Simulation summary

Formula, Space group, Case, Functional, Result
NbSi3C4, No. 6, "neutral carbon antisite on the silicon site (C_Si) (site 1 of 6), calculated in a cell of 32 atoms", r2SCAN meta-GGA, average outward movement of the atoms coordinating the defect site -0.178 Å; largest host-atom relaxation distance 0.213 Å
CrN, No. 139, "antimony at the chromium position (Sb_Cr), 1 in every 16 substituted", DFT (PBEsol), energy of substitution 4.42 eV
ordered LaZnAl0.5In0.5, No. 8, -, r2SCAN meta-GGA, mean density of states in a window of roughly ±0.4 eV centred on EF 0.544 states/eV per atom; isotropic shear modulus μ (Hill approximation) 39.57 GPa; modulus of elasticity (Hill average) 96.03 GPa; excess enthalpy over a mechanical mixture of C2/m LaZnAl and C2/m LaZnIn 5.568 meV atom⁻¹; Poisson's ratio νH in the Hill approximation 0.213; longitudinal sound speed in the polycrystalline material 4.159 km/s
BaHfSe3, No. 63, "(001) surface plane, 13.0 Å thick film", HISS, calculated energy band gap 1.76 eV